{"compound": "SiC", "space_group": "P63mc", "system": "interstitial H at the C core of the Frank partial of vacancy type, 4H polytype, Burgers vector 1/4[0001], line along ⟨11-20⟩, fault plane (0001), lowest core structure found, one defect per 12.3 Å of line", "method": "r2SCAN", "distance from H to its nearest atom (in the bulk, charge +1) [Å]": 1.11, "Löwdin charge of H (in the bulk, charge +1) [e]": 0.26}